DFT results

| crystal | case | functional | remark | dopant or impurity segregation energy, bulk Ir substitutional site as zero (negative if trapped) [eV] |
|---|---|---|---|---|
| copper at the Σ7 (321)[-111] symmetric tilt grain boundary in fcc iridium | solute swapped for an Ir atom 0.5 Å from the plane of the boundary, one per 0.83 nm² of boundary area | r2SCAN | this method missed its lab check | -0.08 |